* InGa2AlAs4 (Amm2), neutral Ga-on-As antisite (next to 2 Ga and 2 In), 64-atom cell, from the pure elements: SevenNet-l3i5 (machine-learned potential) formation enthalpy 1.26 eV
* CoCu$_{2}$Al, thin film exposing the (11-20) face, about 8 Å thick, with Sn for the outermost Al: HSE06 magnetic moment 0.43 μB per atom
* TiNb$_{4}$TaC$_{6}$ (P1), neutral C vacancy (next to 4 Nb and 2 Ta), 36-atom cell, from the pure elements: r2SCAN+SOC (remark: doubtful: it includes the strain energy of another functional's geometry) formation enthalpy 0.38 eV
* HfSnPt$_{2}$Se$_{8}$ (P2/m), Fe incorporated on the Pt sublattice (site 2 of 2), 1 in 4: LDA (remark: doubtful: it includes the strain energy of another functional's geometry) ΔE$_{sub}$ 0.39 eV
* BaMgAu$_{2}$Zn (I-4m2), (100)-oriented surface, 8.7 Å film: r2SCAN surface energy σ 0.79 J/m^2
* ZrNi2Al5 (I4/mmm), Ti substituting for Zr, 1 in 5: optB86b-vdW near-Fermi-level density of states (DOS, window half-width ≈ 0.4 eV) 0.319 states/eV per atom
* rock-salt VN (Fm-3m): SevenNet-l3i5 (machine-learned potential) polycrystalline P-wave velocity 7.860 km s⁻¹, transverse wave speed c$_{T}$ in a polycrystalline solid 2.562 km s⁻¹, θ$_{D}$^el 421.0 K; vs expt.: Debye temperature = 420 K (B1, calorimetric, computed per mole of metal atoms only, low-temperature specific heat)
* ordered MoSSe$_{0.5}$Te$_{0.5}$ (P-6m2), Br incorporated on the Se sublattice, 1 in 6: HSE06+D3(BJ) (remark: doubtful: it includes the strain energy of another functional's geometry) ΔE$_{sub}$ 1.34 eV